Compound  Space group  Theory  CIE L*  a* value  CIE 1976 b* coordinate  CIE 1976 a,b chroma
cubic YIr3B  Pm-3m  r2SCAN  74  -3  -6  7
hexagonal ThHg2  P63/mmc  r2SCAN  82  -1  11  11
monoclinic Y4NiSeS2  P2/m  r2SCAN  63  4  3  5
orthorhombic YRhAl  Pnma  r2SCAN  78  -2  -2  3